Simulation summary

Within optB86b-vdW, monoclinic CaPtAs₂O₈ (C2/m, #12) (+2% (001) biaxial strain) is found to have an E_strain of 3.001 meV atom⁻¹ and a mean in-plane stress (negative in compression) of 2.132 GPa. Within HISS, orthorhombic Hf₃TiCN₃ (Pmm2, #25) is found to have a theoretical bandgap of 0.0 eV.